Computed values

Crystal; Symmetry; Functional; Result
Au5Zn3; P4/mmm; r²SCAN; "average Bader volume per Au atom 19.2 Å^3; average Bader volume per Zn atom 11.0 Å^3"
K2CoCl4; P21/c; r²SCAN+U+rVV10; "average Bader volume per K atom 21.3 Å^3; average Bader volume per Co atom 12.9 Å^3; average Bader volume per Cl atom 34.0 Å^3"
MgFeIr4Ga2; P4/mmm; r²SCAN; "average Bader volume per Mg atom 4.6 Å^3; average Bader volume per Fe atom 9.1 Å^3; average Bader volume per Ir atom 19.2 Å^3; average Bader volume per Ga atom 10.1 Å^3"
PtAgAu3; C2/c; r²SCAN; "average Bader volume per Pt atom 17.7 Å^3; average Bader volume per Ag atom 14.7 Å^3; average Bader volume per Au atom 17.4 Å^3"
SrCaLaBiO6; P-4n2; r²SCAN; "average Bader volume per Sr atom 17.7 Å^3; average Bader volume per Ca atom 10.7 Å^3; average Bader volume per La atom 19.9 Å^3; average Bader volume per Bi atom 11.8 Å^3; average Bader volume per O atom 14.7 Å^3"
La4AgC; C2/c; r²SCAN; "average Bader volume per La atom 29.4 Å^3; average Bader volume per Ag atom 36.8 Å^3; average Bader volume per C atom 18.2 Å^3"
NbFeIrZn; F-43m; r²SCAN; "average Bader volume per Nb atom 12.9 Å^3; average Bader volume per Fe atom 12.4 Å^3; average Bader volume per Ir atom 20.6 Å^3; average Bader volume per Zn atom 11.6 Å^3"
Li4CoAlO6; C2; r²SCAN+U; "average Bader volume per Li atom 2.8 Å^3; average Bader volume per Co atom 6.3 Å^3; average Bader volume per Al atom 3.1 Å^3; average Bader volume per O atom 12.7 Å^3"
Sr3Pd4Sn7; C2/m; r²SCAN; "average Bader volume per Sr atom 19.0 Å^3; average Bader volume per Pd atom 24.2 Å^3; average Bader volume per Sn atom 26.1 Å^3"
NdCuGa3; I4mm; r²SCAN; "average Bader volume per Nd atom 20.4 Å^3; average Bader volume per Cu atom 16.3 Å^3; average Bader volume per Ga atom 18.3 Å^3"
Fr2GeOS2; C2/m; r²SCAN+rVV10; "average Bader volume per Fr atom 43.4 Å^3; average Bader volume per Ge atom 11.4 Å^3; average Bader volume per O atom 19.0 Å^3; average Bader volume per S atom 37.0 Å^3"
C13H9Cu2IN4; P21/m; r²SCAN+rVV10; "average Bader volume per Cu atom 15.8 Å^3; average Bader volume per C atom 9.8 Å^3; average Bader volume per N atom 12.2 Å^3; average Bader volume per H atom 5.9 Å^3; average Bader volume per I atom 46.9 Å^3"
MgGaAlGe; R3m; r²SCAN; "average Bader volume per Mg atom 7.4 Å^3; average Bader volume per Ga atom 29.9 Å^3; average Bader volume per Al atom 10.9 Å^3; average Bader volume per Ge atom 33.8 Å^3"
CuV2(PO4)3; C2; r²SCAN+U; "average Bader volume per Cu atom 11.7 Å^3; average Bader volume per V atom 7.0 Å^3; average Bader volume per P atom 2.8 Å^3; average Bader volume per O atom 14.9 Å^3"
Sc3Mg2Hf2; Cmmm; r²SCAN; "average Bader volume per Sc atom 18.3 Å^3; average Bader volume per Mg atom 22.6 Å^3; average Bader volume per Hf atom 32.1 Å^3"
Na3FeIn2O6; C2/m; r²SCAN+U; "average Bader volume per Na atom 7.9 Å^3; average Bader volume per Fe atom 8.0 Å^3; average Bader volume per In atom 11.7 Å^3; average Bader volume per O atom 14.4 Å^3"
Rh4AuGa3; P4/mmm; r²SCAN; "average Bader volume per Rh atom 15.8 Å^3; average Bader volume per Au atom 16.9 Å^3; average Bader volume per Ga atom 11.0 Å^3"
Rh2VSn; I4/mmm; r²SCAN; "average Bader volume per Rh atom 17.5 Å^3; average Bader volume per V atom 10.2 Å^3; average Bader volume per Sn atom 15.6 Å^3"
CeAgF5; C2/c; r²SCAN; "average Bader volume per Ag atom 20.5 Å^3; average Bader volume per Ce atom 16.2 Å^3; average Bader volume per F atom 17.5 Å^3"
YTi4Ru5; P4/mmm; r²SCAN; "average Bader volume per Y atom 14.0 Å^3; average Bader volume per Ti atom 9.2 Å^3; average Bader volume per Ru atom 20.6 Å^3"
DyRu2Zn20; Fd-3m; r²SCAN; "average Bader volume per Dy atom 16.6 Å^3; average Bader volume per Ru atom 17.1 Å^3; average Bader volume per Zn atom 14.8 Å^3"
YRh4B; P6/mmm; r²SCAN; "average Bader volume per Y atom 14.6 Å^3; average Bader volume per Rh atom 17.1 Å^3; average Bader volume per B atom 7.0 Å^3"
CaMg2PtAl3Ge2; Amm2; r²SCAN; "average Bader volume per Ca atom 12.8 Å^3; average Bader volume per Mg atom 6.4 Å^3; average Bader volume per Pt atom 39.6 Å^3; average Bader volume per Al atom 9.9 Å^3; average Bader volume per Ge atom 35.1 Å^3"
MgCoP; P4/nmm; r²SCAN; "average Bader volume per Mg atom 5.8 Å^3; average Bader volume per Co atom 11.9 Å^3; average Bader volume per P atom 23.7 Å^3"
LiPr2OsO6; P21/c; r²SCAN; "average Bader volume per Li atom 2.9 Å^3; average Bader volume per Pr atom 16.5 Å^3; average Bader volume per Os atom 10.4 Å^3; average Bader volume per O atom 12.8 Å^3"
MnNiP4; P2/m; r²SCAN; "average Bader volume per Mn atom 9.3 Å^3; average Bader volume per Ni atom 10.2 Å^3; average Bader volume per P atom 14.8 Å^3"
Li5YS4; Immm; r²SCAN; "average Bader volume per Li atom 3.8 Å^3; average Bader volume per Y atom 14.0 Å^3; average Bader volume per S atom 37.9 Å^3"
Nb5Te8; P312; r²SCAN+rVV10; "average Bader volume per Nb atom 16.4 Å^3; average Bader volume per Te atom 31.7 Å^3"
Pt8Au; Immm; r²SCAN; "average Bader volume per Pt atom 15.5 Å^3; average Bader volume per Au atom 15.4 Å^3"
Ni2RhPt3; Cmmm; r²SCAN; "average Bader volume per Ni atom 9.9 Å^3; average Bader volume per Rh atom 13.6 Å^3; average Bader volume per Pt atom 16.2 Å^3"
Rb3Cr2Cl7; I4/mmm; r²SCAN+U+rVV10; "average Bader volume per Rb atom 27.2 Å^3; average Bader volume per Cr atom 10.9 Å^3; average Bader volume per Cl atom 29.8 Å^3"
C6H10CdN4O8S2; P21/c; r²SCAN+rVV10; "average Bader volume per Cd atom 14.8 Å^3; average Bader volume per C atom 10.6 Å^3; average Bader volume per O atom 17.4 Å^3; average Bader volume per N atom 12.8 Å^3; average Bader volume per H atom 3.4 Å^3; average Bader volume per S atom 5.0 Å^3"